crystal  case  theory  remark  ΔE_rxn for the ligand-uptake step [eV]
amorphous Al2O3 with 7.2 F per nm²  reaction Al* + F* + CH3OH(g) → Al(OCH3)* + HF(g) at a top Al atom (originally bonded to 2 O and 2 F), 1.11 nm² cell  rev-vdW-DF2//r2SCAN+rVV10  not checked against measurements; one patch of a glass that a learned potential made; the surface is metastable, as it has a lower form  0.15
alpha-AlF₃(112̄0)  reaction Al(acac)2* + F* + Hacac(g) → Al(acac)3* + HF(g) at a top Al atom (originally bonded to 5 F), cell area 1.39 nm²  r2SCAN+rVV10  not checked against measurements; a state may be metastable  0.33
clean m-HfO₂(1̄11)  reaction Hf(OiPr)3* + iPrOH(g) → Hf(OiPr)4* + H* (on O) at a top Hf atom (originally bonded to 6 O), cell area 1.31 nm²  rev-vdW-DF2//r2SCAN+rVV10  not checked against measurements; a state may be metastable; crowded by its periodic images; the last uptake includes an O atom's return to its site  -1.06